Computed values

Na2TiO3 (C2/c) / r²SCAN / εs 9.5
Sc2In2AlN5 (No. 160) / r²SCAN / εs 36.8
GaN (R3m), -1.6% biaxial strain in the (0001) plane / GGA-PBEsol / εs 10.1; vs observed: unstrained GaN (P63mc): static permittivity 9 (300 K)
CsRbTeF6 (P3), +0.5% biaxial strain in the (0001) plane / GGA-PBEsol / εs 9.5
BaSr2CaO4 (No. 65), (001) biaxial strain, ε = -2.4% / GGA-PBEsol / εs 23.4
YSc2In2N5 (Cm), +3% biaxial strain in the (001) plane / GGA-PBEsol (remark: doubtful) / εs 84.3
MgCdZn2Se4 (No. 111) / r²SCAN / εs 8.9
HfSn2O6 (No. 162), lattice parameters set to HfPt2O6 values / r²SCAN / εs 14.2
CsK3H4 (No. 139), (001) biaxial strain, ε = +0.8% / r²SCAN / εs 11.6
Ag2ZnSiS4 (No. 82) / r²SCAN / εs 8.6
Ga2CS (I-42d), -2.4% biaxial strain in the (100) plane / GGA-PBEsol / εs 12.7
K2Li2SeTe (No. 99), ε_[110] = -2.4%, uniaxial / DFT-LDA / εs 8.1
Mg3Zn2Se5 (I-4m2), +2% uniaxial strain along [110] / GGA-PBEsol / εs 8.5
Mg4GeSe5 (I4/m) / GGA-PBEsol (remark: doubtful: two programs disagree under PBEsol) / εs 50.2
CdZn3S3Se (No. 25) / PBEsol+D3(BJ)-ATM / εs 9.4
NaSnGaF6 (No. 149) / GGA-PBEsol / εs 14.9